Simulation summary

* gas-phase dissociative electron attachment e⁻ + IrMeF2 → IrF2⁻ + CH3: CCSD(T)//ωB97X-D3(BJ) (remark: not checked against measurements) E_th (thermochemical, 0 K) -0.24 eV
* gaseous V(O)Me2, name: dimethyloxovanadium: ωB97M-V//ωB97X-D3(BJ) (remark: not checked against measurements) vertical ionization energy 8.55 eV, IP_ad 8.16 eV, vertical electron affinity 0.91 eV, electron affinity (adiabatic) 1.67 eV, anion vertical detachment energy 2.01 eV
* a free-standing (110) film of 4 cation layers cut from non-polar orthorhombic (Pbcn) Hf0.5Zr0.5O2, indexed on a 5.0 × 5.7 × 5.2 Å cell, Hf and Zr in alternate planes, bare: r²SCAN+rVV10 (remark: not checked against measurements) effective coordination number (ECN) in cation layer 1 from the surface, top and bottom averaged 5.3, effective coordination number (ECN) in cation layer 2 from the surface, top and bottom averaged 5.9
* dried amorphous SiO2, with strained, exposed Si and 1.4 free OH per nm², N atom (in C4H13N2Si; bonded to 2 C and Si; one of 2 alike) of reacted SiH(NMe2)3 (split into C4H13N2Si (on O) and C2H6N (on Si)), coverage 0.69 per nm²: r²SCAN+rVV10 (remark: one small patch, and a learned potential made the glass; the surface is metastable, as it has a lower form; other products may be lower) interatomic distance between bonded N and C atoms 1.45 Å, interatomic distance between bonded N and Si atoms 1.71 Å, z − z(top heavy atom of the adsorbate-free surface) 1.9 Å
* gas-phase dissociative electron attachment e⁻ + GeMe2Cl → GeMeCl⁻ + CH3: PBE0-D3(BJ)//ωB97X-D3(BJ) (remark: not checked against measurements) E_th (thermochemical, 0 K) 0.72 eV
* Si in Fd3̄m, (111)[112̄] shear loading, all other σ_ij = 0: r2SCAN G (small strain) 61 GPa
* adsorbed MoOBr₂ on Si-terminated tetragonal MoSi₂(112): detailed balance with unit sticking on r²SCAN+rVV10//rev-vdW-DF2 (remark: the same calculation in rev-vdW-DF2 missed its lab check on binding energies; some starts fell apart, so it may be short-lived) log10(k_d/s⁻¹) for desorption at 200 °C -28.2, log10(k_d/s⁻¹) for desorption at 300 °C -20.0, log10(k_d/s⁻¹) for desorption at 400 °C -14.3
* the transition state of the gas-phase reaction SiCl(CH3)3 + Si(OH)(NH2)3 → Si(CH3)3(OSi(NH2)3) + HCl, singlet path; second reactant: a molecular model of a silanol on nitride; surface modeled: silicon nitride: ωB97X-D3(BJ) magnitude of the imaginary wavenumber 136 1/cm, sum of Hirshfeld charges on the atoms of the first reactant -0.22 e
* vacuum-separated ZrO₂ (101) slab containing 8 cation planes and constructed from the non-centrosymmetric orthorhombic structure (space group Pca2_1), polar axis [001], (1×2) surface cell of 74 Å² with 1 × (OH⁻ adsorbed on the P+ surface, H⁺ on the P− surface): r²SCAN on r²SCAN+rVV10 geometries (remark: not checked against measurements; sensitive to the arrangement of H) difference in vacuum energy level, positively poled face minus negatively poled face -0.84 eV
* P21/c HfO₂, -1% biaxial strain relative to the polar phase's (101) plane, lowest-energy orientation for this phase: r2SCAN (remark: not checked against measurements; the monoclinic phase is strongly distorted) theoretical band gap 5.21 eV
* aqueous cleavage of the Ti-O bond of Ti(OH)3-OSi(OH)3 (a cluster model of a silicate of Ti) by water, 3 extra explicit H2O, pure water, hydrolysis reaction: r²SCAN-D4/SMD//B3LYP-D4 (remark: this method missed its lab check; includes the metal's uptake of water; the metal may hold too few waters; forms with a further bridge, which can be much lower, were left out) Gibbs energy change ΔG for forming the prereaction complex from the separated reactants at 25 °C -8.4 kJ/mol, Gibbs energy of the activated complex for titanium–oxygen bond rupture minus that of the isolated reactants at 25 °C 21.0 kJ/mol, ΔG of the product complex vs. separated reactants (25 °C) 10.7 kJ/mol
* gaseous GeF4(NCMe), name: (acetonitrile)tetrafluorogermanium: ωB97M-V without VV10//ωB97X-D3(BJ) electric dipole moment 8.52 D
* second transition state in the aqueous cleavage of the Si-Cl bond of Si(SiH3)3-Cl (a cluster model of silicon after a halogen's etch) by acid hydrolysis with H3O⁺, 3 further explicit waters, etchant at 1 mol/L, associative path; at this point: Si-Cl breaks and H transfer: ωB97M-V/SMD//B3LYP-D4 WBI of the Si–Cl bond to the leaving group 0.12, IAO charge on the central Si atom 0.38 e, intrinsic atomic orbital (IAO) charge of the departing chlorine -0.67 e
* rutile O₂Sn in P4₂/mnm, F(O)–Ga(Sn) pair, charge 0, atom: Ga with 5 O at 1.91 to 2.00 Å and 1 F at 2.29 Å, part of the defect: r²SCAN ΔSCF (remark: such values missed their lab check, which had only other elements) Ga 2p core-level binding energy shift relative to substitutional Ga on the Sn site in charge state -1 0.71 eV, Ga 2p initial-state CLS vs. Ga_Sn (q = -1) 0.71 eV, core-hole screening contribution to the Ga 2p binding-energy shift with respect to substitutional Ga_Sn with charge -1 0.00 eV
* gas-phase dissociation BCl2(OSiMe3) → BCl(OSiMe3) + Cl: PBE0-D3(BJ)//ωB97X-D3(BJ) (remark: not checked against measurements) dissociation energy at 0 K 5.08 eV
* Ni2Si in Pnma, interstitial O, under 1 bar of O2, if no compound forms: RPBE on rescaled r²SCAN geometries (remark: not checked against measurements) log10 of the oxygen solubility (atoms per host atom) at 100 °C -11.1, log10 of the oxygen solubility (atoms per host atom) at 400 °C -8.3, log10 of the oxygen solubility (atoms per host atom) at 800 °C -6.9
* gas-phase reaction ZnMe(NEtMe) → ZnHMe + MeN=CHMe: transition-state theory on r²SCAN-D4//PBE0-D3(BJ) (remark: not checked against measurements) log10 k∞ (s⁻¹) at 200 °C -3.8, log10 k∞ (s⁻¹) at 300 °C -0.8, log10 k∞ (s⁻¹) at 400 °C 1.4
* amorphous indium gallium oxide with an atomic In:Ga ratio of 3:1, O atom (bonded to 4 In; 3.33 Å from the defect) at interstitial H (charge +1; as a hydroxyl; nearest metals In at 2.4 Å, Ga at 2.7 Å, In at 2.7 Å, In at 2.8 Å and In at 2.9 Å): LAK on r²SCAN geometries (remark: such values missed their lab check; a learned potential made the glass; the sign means little, as η is near 1) ¹⁷O NMR quadrupolar coupling parameter C_Q 1.70 MHz
* gaseous InH2(OMe), name: dihydrido(methoxo)indium: ωB97X-D3(BJ) minimum In–H distance between central atom and ligand 1.699 Å, longest center-to-ligand In–H distance 1.709 Å, distance between In and O 1.983 Å, angle between two In–H bonds 135 deg, angle subtended at In by H and O 113 deg
* gaseous RuI(CO)⁻, triplet, anion of: carbonyliodoruthenium: ωB97X-D3(BJ) distance between Ru and I 2.695 Å, distance between Ru and C 1.808 Å, angle subtended at Ru by C and I 180 deg
* AgO in P4₂/mmc, r2SCAN lattice parameters and atomic positions: r²SCAN + Boltzmann transport with a constant mean free path (remark: this method missed its lab check; the bands' parts of the mean Hall coefficient nearly cancel, so unequal scattering could change even its sign) n_H(295 K) from the magnitude of the mean Hall coefficient 6.74 ×10²² cm⁻³, Hall mobility at 295 K divided by the mean free path in nm 0.525 cm²/Vs
* N on O's site in amorphous In-Ga-Zn oxide (In:Ga:Zn = 5:1:3), at an O site originally bonded to Ga at 1.79 Å, Zn at 1.88 Å, In at 2.10 Å: r2SCAN (remark: a learned potential made the glass; not checked against measurements, and a related check on crystals missed; a single hole may be bound too weakly; one site in one model) effective correlation energy U 0.47 eV
* dissociation of adsorbed SiBrCl into SiCl* and Br* on Si-terminated t-WSi₂(112) (tetragonal): rev-vdW-DF2 (remark: this method missed its lab check) activation barrier relative to the adsorbed reactant 0.17 eV
* perovskite polymorph of SrTiO₃, (110) film clamped to the lattice of SrNbO3, space group Cc, pseudocubic axes a ≤ b, single domain at 0 K and fixed strain: LDA (remark: the same calculation in r2SCAN+rVV10 missed its lab check; the cell is polar, so this may be a frozen ferroelectric's response; its symmetry isn't settled; omits the quantum motion that keeps real SrTiO3 non-polar) smallest principal static dielectric constant ε_s,min 61.6, second-largest principal static dielectric constant 96.6, highest principal value of the static permittivity tensor 155
* the gas-phase ion-pair formation e⁻ + n-C4H10 → C2H5⁺ + C2H5⁻ + e⁻, parent molecule: butane: B2GP-PLYP-D3(BJ)//ωB97X-D3(BJ) (remark: not checked against measurements) E_th (thermochemical, 0 K) 12.01 eV
* hydroxylated α-Al2O3(0001), with 15.3 bridging OH per nm², Cl atom (bonded to Sn; accepting an H bond from O; one of 4 alike) of intact adsorbed SnCl4, coverage 0.73 per nm²: r²SCAN on r²SCAN+rVV10 geometries (remark: a bond of the surface opens) ground-state Bader charge of Cl -0.56 e, QTAIM charge of Cl in the presence of the core hole, including the hole's charge 0.09 e, adsorbate's uptake of Bader electrons in response to core ionisation (overstates the charge transfer) 0.18, difference between the highest and lowest initial-state Cl 2p3/2 shifts of like atoms 0.15 eV
* hydrogen-terminated 4H-SiC(0001) surface with bilayer-high steps, band of the bend of CH bonded to three Si (4 modes per cell) at the reacting site before the step H* + H* → H2(g) (at two neighbouring atoms of a step's edge (C-H and C-H); with very narrow terraces), 2.6 nm² surface cell: PBEsol intensity-weighted band center in the harmonic approximation 916 1/cm
* tetragonal (P42/nmc) HfO2 with Sn on 3.12% of the cation sites and uncompensated vacancies on 1.56% of the O sites, stress-free, one quasi-random Hf31SnO63 cell: r²SCAN+rVV10 (remark: not checked against measurements; the cell is held, and may deform if free) ε_∞ (mean) 4.83
* amorphous InGaZnO₄, O atom (neighbours Ga at 1.97 Å (which has 5 O), In at 2.07 Å (5 O), In at 2.08 Å (5 O)), pristine structure from quench run 2, 1 eV line broadening, absolute energy scale set by the measured peak of ZnO: LAK with a full core hole on r²SCAN geometries (remark: not checked against measurements; a learned potential made the glass) absolute height of the 1st of 4 peaks in the oxygen K-edge absorption spectrum 0.80 Mb, absolute height of the 2nd of 4 peaks in the oxygen K-edge absorption spectrum 0.78 Mb, O K-edge XANES intensity at the top of peak 3 of 4 (as a cross section) 0.58 Mb, maximum cross-section of the 4th of 4 peaks in the O K-edge absorption spectrum 0.40 Mb
* O dangling bond (one Hf back-bond) near the a-HfO₂/1L-WSe₂ interface, 1.2 Å into the amorphous HfO2 from interface 1, total charge 0, reaction: O-H + H′2 → O-H′ + HH′: HISS (remark: one path at one site in one model; not checked against measurements) energy of the reaction's starting structure, taking the isolated uncharged passivated site plus H₂ in vacuum as zero 0.00 eV, final-state energy relative to the isolated neutral passivated site and gas-phase H₂ 0.00 eV
* adsorbate-free Ru(0001), N atom (bonded to 2 C and Sn; one of 2 alike) of intact adsorbed Sn(NMe2)4, at a coverage of 0.99/nm²: r²SCAN+rVV10 (remark: partly dissociated, with a bond stretched by over 18%; at best metastable, as a reacted form is lower) shortest N–C bond length 1.44 Å, maximum N–C bond length 1.45 Å, interatomic distance between bonded N and Sn atoms 2.07 Å, z − z(top heavy atom of the adsorbate-free surface) 3.8 Å
* Ge₂Ti in Fddd, glide on (001) with slip vector 1/2[11̄0], interplanar spacing at the slip plane 2.19 Å, lattice parameters b < a < c: LDA on r²SCAN geometries (remark: not checked against measurements) γ_us (normal relaxation only) 1266 mJ/m²